First-principles data

| Crystal | Symmetry | Case | Theory | Calculated electronic band gap [eV] |
|---|---|---|---|---|
| InAl2As2Sb | Imm2 | - | SCAN | 0.83 |
| SrMgF4 | P4/mmm, #123 | - | PBE+D3(BJ) | 5.84 |
| ordered CdSe0.5Te0.5 | P3m1, #156 | - | PBEsol0 | 1.73 |
| AlBN2 | P-6m2, #187 | 1 GPa | MS2 | 2.61 |